At the CCSD(T)//ωB97X-D3(BJ) level, gaseous MnH (name: manganese monohydride) (remark: a ground state's spin is unsure) shows an adiabatic electron affinity Eea of 0.81 eV. According to PBE0-D3(BJ)//ωB97X-D3(BJ), gaseous GaMe2(iPr-amd) (name: (N,N'-diisopropylacetamidinato)dimethylgallium) (remark: not checked against measurements; the ion is at best metastable; a dipole-bound anion wouldn't show in this basis) has an adiabatic electron affinity Eea of -0.79 eV. According to r2SCAN-D4//ωB97X-D3(BJ), gaseous Zr(vinyl)(NMe2)3 (name: tris(dimethylamido)(vinyl)zirconium) (remark: not checked against measurements; the ion is at best metastable) has an adiabatic electron affinity Eea of 0.06 eV and a vertical electron detachment energy of the anion of 0.52 eV. According to ωB97M-V//ωB97X-D3(BJ), gaseous ScCpH (name: (cyclopentadienyl)hydridoscandium) (remark: not checked against measurements; a ground state's spin is unsure; spin-contaminated) has an adiabatic electron affinity Eea of 0.25 eV.